PdV2S2Se4 [C2/m], sheet, 1 layer by DFT (LDA) (remark: doubtful: it includes the strain energy of another functional's geometry) → E_f -0.61 eV/atom
Cu4CdSn3Bi4 [P-43m] by DFT-PBEsol → E_f 0.08 eV/atom
HfZrVS6 [P312, trigonal] by PET-OMat-S (machine-learned potential) (remark: doubtful: it includes the strain energy of another functional's geometry) → E_f -1.26 eV/atom
Mn2FePtPd8 [Cm] by r²SCAN+rVV10 (remark: doubtful: it includes the strain energy of another functional's geometry) → E_f -0.33 eV/atom
Co4Hf2Si3Ge [Amm2] by RPA@r²SCAN → E_f -0.54 eV/atom
HfCo6Zn5 [Cmmm] by DFT-HSE06 (remark: doubtful: it includes the strain energy of another functional's geometry) → E_f 0.24 eV/atom
Fe5Co4Ni [P4/m, tetragonal] by SevenNet-0 (machine-learned potential) (remark: doubtful: it relaxed to a cell whose proportions differ from the given one's by over 8%) → E_f -0.05 eV/atom
K4InBr5 [I4/m, tetragonal] by DFT-r2SCAN → E_f -1.82 eV/atom
Mg6RhAg [I4/mmm, tetragonal] by DFT-HSE06 (remark: doubtful: it includes the strain energy of another functional's geometry) → E_f -0.24 eV/atom
K2IBr3 [C2/m, monoclinic] by DFT-HSE06 (remark: doubtful: it includes the strain energy of another functional's geometry) → E_f -1.34 eV/atom
Sr2PdAg [P21/m, monoclinic] by PET-OMat-S (machine-learned potential) → E_f -0.48 eV/atom
Cr12SnSi3 [Fm-3] by DFT-HSE06 → E_f 0.63 eV/atom
Y2Lu2S3O4 [Amm2, orthorhombic] by WC (remark: doubtful: it includes the strain energy of another functional's geometry) → E_f -3.11 eV/atom
ScGeSbTe4 [Cm, monoclinic] by DFT-PBEsol → E_f -0.40 eV/atom
Y8Ti [I4/mmm, tetragonal] by DFT-HSE06 (remark: doubtful: it includes the strain energy of another functional's geometry) → E_f 0.16 eV/atom
Ti2SnO6 [P-31m] by r²SCAN+D3(BJ)-ATM → E_f -2.83 eV/atom